Simulation summary

4H-silicon carbide, complex formed by a Cl atom occupying a C lattice site and a C antisite on the Si site (Cl<sub>C</sub>–C<sub>Si</sub>), 4H polytype, charge +3, Cs symmetry by HSE06 at r2SCAN's lattice => average distance between the defect C atom and 3 neighboring C atoms 1.524 angstrom